{"formula": "single Ni atom on freestanding 1H-MoTe₂ monolayer with an Te divacancy formed by removing the top and bottom Te atoms of one column", "case": "as-landed position, N_sheet = 61 with PBC", "xc": "HSE06+rVV10 on r²SCAN+rVV10 geometries", "energy of the highest occupied state referenced to the atom-side vacuum level [eV]": -5.23, "energy of the lowest unoccupied state referenced to the atom-side vacuum level [eV]": -3.80}
{"formula": "one In atom on free-standing monolayer 1H-MoS2 with Re in place of one Mo", "case": "where it lands, in a periodic sheet of 81 atoms", "xc": "HSE06+rVV10 on r²SCAN+rVV10 geometries", "energy of the highest occupied state referenced to the atom-side vacuum level [eV]": -4.70, "energy of the lowest unoccupied state referenced to the atom-side vacuum level [eV]": -3.83}
{"formula": "single Ru atom on freestanding pristine monolayer 1H-MoSe₂", "case": "as-landed position, N_sheet = 81 with PBC", "xc": "HSE06+rVV10 on r²SCAN+rVV10 geometries", "energy of the highest occupied state referenced to the atom-side vacuum level [eV]": -5.24, "energy of the lowest unoccupied state referenced to the atom-side vacuum level [eV]": -3.85}
{"formula": "one Cs atom on defect-free freestanding single-layer 1T-PtSe₂", "case": "as-landed position, N_sheet = 48 with PBC", "xc": "r²SCAN+rVV10", "remark": "the spin state depends on the k-mesh", "energy of the highest occupied state referenced to the atom-side vacuum level [eV]": -3.13, "energy of the lowest unoccupied state referenced to the atom-side vacuum level [eV]": -2.90}
{"formula": "one Mo atom on free-standing monolayer h-BN with a six-atom hole (one ring)", "case": "where it lands, in a periodic sheet of 66 atoms", "xc": "r²SCAN+rVV10", "energy of the highest occupied state referenced to the atom-side vacuum level [eV]": -4.94, "energy of the lowest unoccupied state referenced to the atom-side vacuum level [eV]": -3.84}
{"formula": "single Cu atom on free-standing 1L 1H-MoS₂ with one S vacancy in the upper face at ε = +6% (biaxial tension)", "case": "as adsorbed, incident from above, supercell with 80 atoms in the sheet", "xc": "HSE06+rVV10 on r²SCAN+rVV10 geometries", "energy of the highest occupied state referenced to the atom-side vacuum level [eV]": -6.00, "energy of the lowest unoccupied state referenced to the atom-side vacuum level [eV]": -5.22}
{"formula": "Sb adatom on a free-standing 1H-WS₂ monolayer with two neighbouring V_S2 column vacancies, top and bottom S missing in each", "case": "as-landed position, N_sheet = 77 with PBC", "xc": "HSE06+rVV10 on r²SCAN+rVV10 geometries", "energy of the highest occupied state referenced to the atom-side vacuum level [eV]": -5.98, "energy of the lowest unoccupied state referenced to the atom-side vacuum level [eV]": -5.28}
{"formula": "one Sr atom on free-standing pristine monolayer 1H-MoTe2", "case": "where it lands, in a periodic sheet of 63 atoms", "xc": "HSE06+rVV10 on r²SCAN+rVV10 geometries", "energy of the highest occupied state referenced to the atom-side vacuum level [eV]": -3.49, "energy of the lowest unoccupied state referenced to the atom-side vacuum level [eV]": -3.13}
{"formula": "single Y atom on freestanding monolayer 1H-MoS₂ with a V_Mo defect", "case": "as-landed position, N_sheet = 80 with PBC", "xc": "r²SCAN+rVV10", "energy of the highest occupied state referenced to the atom-side vacuum level [eV]": -4.66, "energy of the lowest unoccupied state referenced to the atom-side vacuum level [eV]": -4.29}
{"formula": "single Sn atom on free-standing ML 1H-WSe₂ with an in-plane Se divacancy, both vacancies in the top face at adjacent sites", "case": "as adsorbed, incident from above, supercell with 79 atoms in the sheet", "xc": "r²SCAN+rVV10", "energy of the highest occupied state referenced to the atom-side vacuum level [eV]": -5.06, "energy of the lowest unoccupied state referenced to the atom-side vacuum level [eV]": -4.55}
{"formula": "single silver adatom on an unsupported perfect monolayer of h-BN", "case": "as-landed position, N_sheet = 72 with PBC", "xc": "HSE06+rVV10 on r²SCAN+rVV10 geometries", "energy of the highest occupied state referenced to the atom-side vacuum level [eV]": -4.53, "energy of the lowest unoccupied state referenced to the atom-side vacuum level [eV]": -2.96}
{"formula": "1T-ZrS₂ monolayer, free-standing, with adjacent upper-face and lower-face S vacancies at minimum separation and one Al atom", "case": "as-landed position, N_sheet = 46 with PBC", "xc": "HSE06+rVV10 on r²SCAN+rVV10 geometries", "remark": "the spin state depends on the k-mesh", "energy of the highest occupied state referenced to the atom-side vacuum level [eV]": -5.19, "energy of the lowest unoccupied state referenced to the atom-side vacuum level [eV]": -4.84}